We ran r2SCAN-L on rhombohedral FeNi3PdZr (R3m) and found that its theoretical band gap is 0.0 eV.

We ran HSE06 hybrid DFT on the (100) surface of Rb2CdCl2Br2 (I4/mmm) (10.4 Å film) and found that its theoretical band gap is 4.0 eV.

When the (311) face of cubic Rh3W (Pm-3m) (10.4 Å film) is calculated with HSE06 hybrid DFT, the theoretical band gap is 0.0 eV.

We ran r2SCAN meta-GGA on monoclinic HgPb2Se3SnTe (Pm) (remark: doubtful: the cells may differ in a second way, such as a distortion that only some of them made, so their differences needn't come from the stated change) and found that its theoretical band gap is 0.0 eV.

When the (001) face of monoclinic F8NiY2 (C2/m) (8.6 Å film) is calculated with HSE06 hybrid DFT, the theoretical band gap is 6.2 eV.

When monoclinic F2NbO8VZr2 (Cm) is calculated with HSE06 hybrid DFT, the theoretical band gap is 4.6 eV.

When TiCo8 (I4/mmm) is calculated with PBEsol+DMFT, the theoretical band gap is 0.0 eV.

We ran HSE06 hybrid DFT on the (100) face of tetragonal Fe8Mn (I4/mmm) (8.4 Å film) and found that its theoretical band gap is 0.0 eV.

When CaGaI3 (C2/m) is calculated with GLLB-SC, the theoretical band gap is 4.6 eV.

We ran GGA-PBEsol on the (110) face of altaite (PbTe) (9.1 Å film) and found that its theoretical band gap is 0.8 eV. In the lab, bulk PbTe (rock salt, Fm-3m) shows a band gap of 0.32 eV (300 K).

When orthorhombic CaO3V (Pnma) is calculated with r2SCAN+D3(BJ), the theoretical band gap is 0.0 eV.

We ran HSE12s on triclinic S3Sb2 (P-1) and found that its theoretical band gap is 2.6 eV. In experiments on S3Sb2 (orthorhombic), the band gap is 1.7 eV (0 K, approximate).